Simulation summary

With r2SCAN meta-GGA, we obtain for KMnAlH6 (P-6m2) a closest Mn–H contact distance of 1.61 Å, a closest Al–H contact distance of 1.79 Å and a closest K–H contact distance of 2.74 Å. Calculations on CeCoF6K (#163) with r²SCAN+U yield a closest Co–F contact distance of 2.06 Å, a closest Ce–F contact distance of 2.32 Å and a closest K–F contact distance of 2.65 Å. Calculations on AcCuP2Zn (#156) with r2SCAN meta-GGA yield a closest Zn–P contact distance of 2.38 Å, a closest Cu–P contact distance of 2.46 Å and a closest Ac–P contact distance of 3.01 Å. With r²SCAN+U, we obtain for YCrMoO6 (P-31c) a closest Mo–O contact distance of 1.92 Å, a closest Cr–O contact distance of 1.98 Å and a closest Y–O contact distance of 2.29 Å. With r2SCAN meta-GGA, we obtain for F6O4SnZr3 (#225) a closest Zr–O contact distance of 2.15 Å, a closest Zr–F contact distance of 2.17 Å and a closest Sn–O contact distance of 2.52 Å. With r2SCAN meta-GGA, we obtain for Au3Co2Zr3 (#189) a closest Zr–Co contact distance of 2.66 Å and a closest Co–Au contact distance of 2.76 Å. With r²SCAN+U+rVV10, we obtain for Cl8MnNaPb2 (#10) a closest Mn–Cl contact distance of 2.45 Å, a closest Na–Cl contact distance of 2.73 Å and a closest Pb–Cl contact distance of 2.78 Å. Calculations on FeLi2O3 (#12) with r²SCAN+U yield a closest Fe–O contact distance of 1.82 Å and a closest Li–O contact distance of 2.00 Å. With r2SCAN meta-GGA, we obtain for Ni4Sb12Sn (#204) a closest Ni–Sb contact distance of 2.59 Å and a closest Sn–Sb contact distance of 3.42 Å. With r2SCAN meta-GGA, we obtain for Ag2F7Rb2 (#2) a closest Ag–F contact distance of 1.97 Å and a closest Rb–F contact distance of 2.80 Å. Calculations on CaY3Bi4 (P2/c) with r²SCAN+rVV10 yield a closest Y–Bi contact distance of 3.12 Å and a closest Ca–Bi contact distance of 3.19 Å. With r²SCAN+U, we obtain for BiMgFe2O6 (R3) a closest Fe–O contact distance of 1.96 Å, a closest Mg–O contact distance of 2.11 Å and a closest Bi–O contact distance of 2.21 Å.